crystal & case & functional & remark & multiplicity of the most stable spin state \\
\hline
gaseous MoHF4⁺ & rearranged, cation of: tetrafluorohydridomolybdenum & ωB97M-V//ωB97X-D3(BJ) & spin-contaminated; lacks the spin-orbit correction & 1 \\